* La3CuGe3 (space group Imm2), ε_biax = -3% in the (001) plane, all other strains zero: r2SCAN lowest zone-center optical phonon frequency (negative if imaginary) 55.26 cm⁻¹
* GaIn3As4 (space group P-3m1): r2SCAN V/N 22.2 Å³ per atom
* CsRbHgTe (space group F-43m): PBEsol imaginary part of the refractive index at 193 nm 1.859, direction-averaged n(0) 2.563, Δn (ne − no) 0.000
* Ti4AuC2Sb (space group P-6m2): r2SCAN density of electronic states g(E) within roughly 0.2 eV on either side of the Fermi level 0.585 states/eV per atom
* MoAlGe (space group P3212): LDA density of electronic states g(E) within roughly 0.2 eV on either side of the Fermi level 0.599 states/eV per atom
* RbNa2TeH (space group P4/mmm): r2SCAN hole effective mass mh* harmonically averaged over directions 0.709 m_0
* La2TeH4 (space group R-3m): PBEsol elastic constant C13 30.92 GPa, elastic constant C33 129.1 GPa, elastic constant C44 30.76 GPa, Poisson's ratio (Voigt–Reuss–Hill average) 0.250, polycrystalline longitudinal sound velocity 4.508 km/s, vt (polycrystal) 2.602 km/s
* ScAlN2 (space group R3m), at a pressure of 8 GPa: r2SCAN theoretical minimum vertical band gap 3.616 eV
* MnFe2Ni (space group R-3m): LDA (VWN) (remark: doubtful) density of electronic states g(E) within roughly 0.2 eV on either side of the Fermi level 1.427 states/eV per atom, mean Fermi speed 2.461 10⁵ m/s, near-EF spin polarization -11.81 %, largest atomic spin magnetic moment 2.255 μB
* Nb4W2Mo3 (space group P-3m1): r2SCAN unit-cell parameter a 4.544 Å, unit-cell edge length c 8.374 Å, crystallographic density Dx 11.39 g/cm3, mean nearest-neighbour distance 2.737 Å
* Cs2VOF5 (space group I4mm): HSE06 theoretical minimum vertical band gap 4.934 eV
* ScZr4TiSi4 (space group P4/m): rev-vdW-DF2 theoretical band gap 0.00 eV
* iron monoaluminide (space group Imma), under biaxial strain of +1% in the (001) plane: PET-OMat-S (machine-learned potential) lowest zone-center optical phonon frequency (negative if imaginary) 156.7 cm⁻¹
* La2ZnAl3 (space group R-3m), constrained to the Sc2ZnAl3 lattice: HSE06 (remark: without LO-TO splitting) maximum zone-center phonon frequency (no LO-TO splitting) 444 cm⁻¹
* Cd2Zn3Te5 (space group I-4m2), applied [100]–[001] shear of +3.6%: r2SCAN total energy per atom referenced to zero strain 3.259 meV per atom, shear stress σs 0.932 GPa
* KTl3F4 (space group Pm): AM05 (remark: doubtful) hole effective mass mh* harmonically averaged over directions 1.115 m_0
* RbTlBa2Br6 (space group R3): r2SCAN (remark: without LO-TO splitting) maximum zone-center phonon frequency (no LO-TO splitting) 131 cm⁻¹
* SrMg2SnSi (space group I4mm): PBEsol incompressibility 47 GPa
* NbZn2 (space group P6/mmm): PBEsol mean ρ0 × λ over crystal directions 20.39 10⁻¹⁶ Ω m², basal-plane ρλ 47.87 10⁻¹⁶ Ω m², (ρλ)_c 9.495 10⁻¹⁶ Ω m², Poisson's ratio (Voigt–Reuss–Hill average) 0.231, polycrystalline longitudinal sound velocity 5.843 km/s, vt (polycrystal) 3.455 km/s
* Ga3In2S2 (space group R-3m): PET-OMAD-S (machine-learned potential) (remark: without LO-TO splitting) maximum zone-center phonon frequency (no LO-TO splitting) 222 cm⁻¹
* Zn3ScAlS6 (space group R3m): rVV10 (remark: without LO-TO splitting) maximum zone-center phonon frequency (no LO-TO splitting) 427 cm⁻¹
* Ta2WB4 (space group Immm): RPA@r2SCAN ΔHf -0.55 eV/atom
* Sc3In3Al2N8 (space group P2/m), ε_[010] = -3%, uniaxial: PBEsol static dielectric constant ε0 83.4
* Mo2PtCo (space group Pmm2): EAM (force field) lowest zone-center optical phonon frequency (negative if imaginary) 57.49 cm⁻¹